DFT results

We ran r2SCAN on the (211) A15 Mo3Si surface (Pm-3n, cubic) (outermost layer Mo, subsurface MoSi) and found that its direction-averaged surface stress (tensile positive) is 3.4 N/m.

We ran r2SCAN+U on the (010) O24P6V4Zn3 surface (P-1, triclinic) (outermost layer O (out of VO3), subsurface VO2 (out of VO3) and P) and found that its μ_loc (topmost V atoms) is 1.50 μB.

When the (110) GaPdRuSc surface (F-43m, cubic) (outermost layer GaPdRuSc, subsurface GaPdRuSc) is calculated with r2SCAN, the outward relaxation of surface Sc atoms relative to the slab center is 0.13 angstrom, the outward relaxation of surface Ru atoms relative to the slab center is -0.15 angstrom, the outward relaxation of surface Pd atoms relative to the slab center is -0.09 angstrom and the outward relaxation of surface Ga atoms relative to the slab center is 0.02 angstrom.

When the (001) CuS4ScZr surface (Imma, orthorhombic) (outermost layer half a plane of Cu, subsurface Sc2S4) is calculated with r2SCAN, the work function φ is 5.18 eV.

We ran r2SCAN with HSE06 band edges on a fluorine dopant on an oxygen site in brownmillerite-type In2O5Sr2 (8c position, (x, y, z) = (0.02, 0.74, 0.24)) and found that its (+/0) thermodynamic transition level above the valence band edge is 2.28 eV and its (+/0) thermodynamic transition level below the conduction band edge is 0.03 eV.

We ran HSE06 on a magnesium dopant on an aluminum site adjacent to a titanium dopant on an aluminum site in sapphire (Al2O3) and found that its E_bind ((Mg_Al-Ti_Al)⁺ from Mg_Al⁰ + Ti_Al⁺, > 0 is attractive) is 0.20 eV, its E_bind ((Mg_Al-Ti_Al)⁰ from Mg_Al⁻ + Ti_Al⁺, > 0 is attractive) is 0.57 eV, its E_bind ((Mg_Al-Ti_Al)⁻ from Mg_Al⁻ + Ti_Al⁰, > 0 is attractive) is 0.10 eV and its E_bind ((Mg_Al-Ti_Al)²⁻ from Mg_Al⁻ + Ti_Al⁻, > 0 is attractive) is -0.46 eV.

When an aluminum dopant on a tin site in AsMgPSn (I2_12_12_1, orthorhombic) (at the allowed chemical potentials that minimize its formation energy) is calculated with r2SCAN+rVV10 with HSE06 band edges, the formation energy ΔE_f with the Fermi level at the center of the bandgap is 0.67 eV.

When a vacant antimony site in Ga2SbSe4 (P4/nnc, tetragonal) is calculated with r2SCAN+rVV10 with HSE06 band edges, the (−/2−) thermodynamic transition level above the valence band edge is 1.44 eV, the (−/2−) thermodynamic transition level below the conduction band edge is 1.04 eV, the (2−/3−) thermodynamic transition level above the valence band edge is 1.76 eV and the (2−/3−) thermodynamic transition level below the conduction band edge is 0.72 eV.

We ran HSE06 on the (01-12) surface of Sr3IrO6 (R-3) (ending in Sr over 2 O, Sr and 2 O, from the bulk band edges) and found that its E_vac − E_CBM is 2.54 eV.

When a carbon dopant on an arsenic site in As2GeK2 (Ibam, orthorhombic) (at the allowed chemical potentials that minimize its formation energy) is calculated with r2SCAN+rVV10 with HSE06 band edges, the formation energy ΔE_f with the Fermi level at the center of the bandgap is 3.06 eV.

When the (10-1) surface of Nb2S9 (P-1) (ending in S over S, S, S, S, S and 2 S) is calculated with r2SCAN+rVV10, the outward relaxation of surface S atoms relative to the slab center is 0.02 angstrom.

When the (11-21) surface of LaAuIn (P-62m) (ending in 2 Au over 2 La) is calculated with r2SCAN, the work function φ is 3.20 eV.